First-principles data

Formula & System & Functional & Remark & XPS chemical shift of Zn 2p3/2 from the substrate component [eV] \\
\hline
hydroxylated wurtzite ZnO(0001) (5.6 bridging OH/nm²) & surface Zn atom (bonded to 4 O; 1.3 Å below the adsorbate-free surface's top heavy atom; one of 2 alike) beside the adsorbed product of the step O-ZnEt* + N2O → O-Zn(OEt)* + N2 (earlier: ZnEt2 binds at O-H and loses Et as C2H6), at a coverage of 0.92/nm² & HSE06 ΔSCF on r2SCAN+rVV10 geometries & its lab check passed, but had no case like this; the slab has an unscreened polarization field; the slab's own field lowers the top's lines by roughly 0.2 eV against the substrate's; the product may have lower forms & 0.47 \\